tungsten diselenide, 2D slab, two layers, parallel, Se over Se by r2SCAN+rVV10 -> theoretical Eg 1.56 eV
gallium(II) sulfide, 2D slab, two layers, turned 180°, S over a hollow by HSE06@PBE -> theoretical Eg 2.89 eV
HfSSe [C2/m] by HSE06 -> theoretical Eg 1.28 eV
cubic ordered GaSb0.75P0.25 [P-43m] by r2SCAN -> theoretical Eg 0.22 eV
ordered AlSe0.5S0.5, 2D slab, two layers, turned 180°, Se over S by PW91 -> theoretical Eg 1.80 eV
monoclinic Ni2RuPdGe2Si2 [Pm], 2 + 2 superlattice by PBE -> theoretical Eg 0.00 eV
Mg2SnSiO6 [R3] by HSE06@PBE -> theoretical Eg 4.97 eV
cubic tantalum [Im-3m] by r2SCAN -> theoretical Eg 0.00 eV [experiment: band gap = 0 eV (a metal, no gap)]